Computed values

AgHg2AlTe4 (I-42m) by r²SCAN+rVV10 → volume 32.4 Å^3/atom